Simulation summary

r²SCAN run on Tl3KF6 (I4/m) finished: calculated band gap = 3.68 eV
r2SCAN+rVV10 run on BaSCl (Immm) finished: electron effective mass = 0.68 electron masses
r²SCAN run on V2U5K6O23 (P2_1/c) finished: formation energy = -2.98 eV per atom
r2SCAN+U run on NiFr2F4 (I4/mmm) finished: hole mass (in the ab plane) = 4.7 m_e
r²SCAN run on TlRbO2 (R-3m) finished: bulk modulus = 83 GPa
r²SCAN run on PdBa2F6 (Cmce) finished: distance to the next valence band = 0.00 eV
r²SCAN run on Ru5ZrSc4 (P4/mmm) finished: mean interband ε2 from 800 to 2500 nm = 11
HSE06 run on willemite-type Zn2GeO4 finished: calculated least direct gap = 4.07 eV, calculated band gap with spin-orbit coupling = 4.07 eV; vs experiment: band gap = 4.68 eV, band gap = 4.6 eV (willemite)